Computed values

Crystal, Symmetry, Theory, Result
ThFe2SiC, "Cmcm, no. 63", r²SCAN, ⟨q_Bader⟩(Th) 2.00 e; ⟨q_Bader⟩(Fe) 0.24 e; ⟨q_Bader⟩(Si) -0.82 e; ⟨q_Bader⟩(C) -1.65 e
Ni2CuIn, "Pmmn, no. 59", r²SCAN, electric field gradient Vzz at Ni 0.84 ×10²¹ V/m²; Ni-site field-gradient asymmetry parameter 0.14; magnitude of e²qQ/h at the Ni site 3.30 MHz; highest NQR transition frequency for Ni 1.66 MHz; electric field gradient Vzz at Cu 0.65 ×10²¹ V/m²; Cu-site field-gradient asymmetry parameter 0.71
CaY2F8, "P4/mmm, no. 123", r2SCAN shifted to the HSE06 gap, refractive index in the long-wavelength limit 1.47; ion-clamped dielectric constant 2.17; RI at 589 nm 1.48; Δn (long-wavelength limit) 0.008; Δn(589 nm) 0.008; Abbe number Vd 100
KTiBr4, P-1, r2SCAN+U+rVV10, electron effective mass for density of states calculations 17 mₑ; Nc at 300 K 1.7e+21 cm^-3; energy offset of the next same-spin conduction band 0.00 eV; mh 3.0 mₑ; mh* (DOS) 5.5 mₑ; effective valence band density of states (300 K) 3.2e+20 cm^-3
Rh3Ga2Al, "P4/mmm, no. 123", r²SCAN, "CIELAB lightness L* 72; a* value 0.00; CIELAB b* (+ yellow, − blue) -3; chroma (C*ab) 3"
Ra2MnUO6, Fm-3m, r2SCAN+U, E_form -3.06 eV per atom
BiCu3S4, "I-42m, no. 121", r²SCAN, stiffness matrix element C11 94.8 GPa; stiffness matrix element C12 65.5 GPa; stiffness matrix element C13 65.3 GPa; stiffness matrix element C33 90.5 GPa; stiffness matrix element C44 24.6 GPa; stiffness matrix element C66 22.2 GPa
HfZr2Si2, "P4/mbm, no. 127", r²SCAN, "absorption cross section per particle volume (C_abs/V) for a small sphere immersed in water, 400 to 700 nm 14 μm²/μm³; absorption cross section per particle volume (C_abs/V) for a small sphere immersed in water, 700 to 1350 nm 6.1 μm²/μm³"
Ba3Pt7Cu2, R-3m, r²SCAN, bulk modulus K 124 GPa
Sc2MgRh2, "Immm, no. 71", r²SCAN, E_form -0.74 eV per atom
NbCuZnAl, Pmmm, r²SCAN, ε2^inter(0.5 eV) 22; ε2^inter(0.75 eV) 27; ε2^inter(1 eV) 25; ε2^inter(1.25 eV) 16; ε2^inter(1.5 eV) 12; ε2^inter(2 eV) 12
Y2ScSbO7, "Imma, no. 74", r²SCAN, magnitude of e²qQ/h at the Sb site 157 MHz; highest NQR transition frequency for Sb 46.0 MHz